Calculated properties

Compound & Space group & System & Method & Remark & Density of states within about 0.2 eV of the Fermi level [states/eV per atom] \\
\hline
Ag$_{4}$Pd$_{5}$Zn(110) surface & No. 123 & slab thickness = 6.0 Å & GGA-PBEsol & - & 0.576 \\
Hf3RhCo2Al3 & - & (10-10) film, about 12 Å thick (on the ordered crystal's own axes), with Nb for the outermost Hf & HISS & - & 0.419 \\
BaPtZn & P-6m2 & (11-20) surface, 8.8 Å film & HSE06 & doubtful & 0.387 \\
Pt$_{3}$Ru$_{2}$(10$\bar{1}$1) surface & No. 166 & slab thickness = 4.7 Å & optB88-vdW & - & 1.557 \\
Mg5Bi & - & (10-10) film, about 8 Å thick ({11-20} on the underlying hexagonal axes), with Al for the outermost Mg & HSE06 & doubtful & 0.258 \\
Al$_{2}$AuSc$_{3}$(110) surface & No. 123 & slab thickness = 12.0 Å & GGA-PBEsol & - & 0.871 \\
Ti5WGe2Si2 & Cmmm & - & HISS & - & 0.456 \\
NiRu$_{4}$Zr$_{5}$ & No. 123 & - & HISS & - & 0.469 \\